With DFT (PBEsol), we obtain for a (101̄1) slab of CuCo in R3̄m (film thickness 4.3 Å) a net magnetic moment μ of 0.8 Bohr magnetons per atom.

Calculations on vanadium substituting for Bi in Bi₂Si₃O₉ in P6₃/m (1 out of 4) with PBEsol+U yield a total spin moment ms of the cell of 2 Bohr magnetons and a largest single-site spin moment (m_max) of 1.910 Bohr magnetons.